MnPtNi6 [P4/mmm] (+2% uniaxial strain along [110]) was studied in MACE-MPA-0 (machine-learned potential), where its energy relative to the unstrained cell equals 3.433 meV/atom and its uniaxial stress, positive in tension equals 4.482 GPa.